Calculated properties

compound  symmetry  case  method  remark  work function [eV]
tantalum niobium tungsten carbide (TaNb₂WC₄)  R3m  (112̄0) surface plane, d_slab = 6.3 Å  DFT (PBEsol)  -  4.2
Mo-Pt compound MoPt₄  I4/m  (100) surface plane, d_slab = 12.4 Å  HISS  -  5.3
Au-Cu compound Au₃Cu₂  C2/m  (001) surface plane, d_slab = 13.4 Å  HSE03+SOC  -  4.8
ordered Hf₀.₅Zr₀.₅Ga(110)  I4₁md  d_slab = 8.1 Å  HISS  -  4.5
titanium zinc germanide (Ti₂ZnGe₃)  Amm2  (010) surface plane, d_slab = 7.3 Å  DFT (r2SCAN)  doubtful: the cells may differ in a second way, such as a distortion that only some of them made, so their differences needn't come from the stated change  3.9
titanium molybdenum silicide (TiMoSi)  Pnma  (001) surface plane, d_slab = 4.0 Å  r2SCAN+D3(BJ)-ATM  -  4.6
Co-Cu-Al compound Co₂CuAl₃  P4/mmm  (110) surface plane, d_slab = 10.0 Å  DFT (r2SCAN)  -  4.9
Mg-Sc-Zn compound Mg₂ScZn  I4/mmm  (100) surface plane, d_slab = 4.5 Å  DFT (r2SCAN)  -  3.6
HfVS2Se2  Cm  sheet, 1 layer  HSEsol  doubtful  6.2
La-Y-Ga compound La₄YGa₅  P4/mmm  (101) surface plane, d_slab = 14.4 Å  r2SCAN+SOC  -  3.3
yttrium hafnium nitride (Y₂Hf₂N₃)  C2/m  (010) surface plane, d_slab = 6.7 Å  HISS  -  3.0
V-Mo compound VMo  P4/nmm  (001) surface plane, d_slab = 12.2 Å  DFT (PBEsol)  -  4.1
BaPd₂GeAs(100)  I4/mmm  d_slab = 8.8 Å  v2-sregTM  -  3.6
Ti-Nb-Ru compound TiNb₂Ru₃  P3̄m1  (112̄0) surface plane, d_slab = 4.4 Å  DFT (r2SCAN)  -  4.4
La5Se4S  I4/mmm  (110) surface, 9.0 Å film  DFT-LDA  -  2.7
ordered Ta₀.₅Nb₀.₅Mo(110)  P4/mmm  d_slab = 6.8 Å  optB88-vdW  -  4.8
platinum arsenide (PtAs)  P6₃/mmc  (101̄0) surface plane, d_slab = 6.7 Å  hybrid DFT (HSE06)  -  5.1
HT-TiPtGe(010)  -  d_slab = 5.8 Å  r2SCAN+SOC  -  4.6
Mg-In compound Mg₅In  R32  (101̄0) surface plane, d_slab = 9.5 Å  hybrid DFT (HSE06)  -  3.5
Au2Cu2Sn  P4/mbm  (100) surface, 10.4 Å film  DFT-LDA  -  4.8
YTi2Ir2  I4/mmm  (100) surface, 6.3 Å film  DFT-LDA  -  4.2
Ba-Pd-Ga compound Ba₂PdGa₂  -  slab cut parallel to the (001) plane, ca. 11 Å thick, in the ordered crystal's own setting, outermost Ga sites occupied by Cd  DFT (PBEsol)  -  2.8
ZrTaRu  -  (110) film, about 11 Å thick, with Rh for the outermost Ru  GAM  -  3.9
Ta-Ru-Rh compound Ta₆Ru₅Rh  -  slab cut parallel to the (100) plane, ~12 Å thick ({110} of the parent tetragonal lattice), outermost Ru replaced by Mn  DFT (r2SCAN)  doubtful  4.4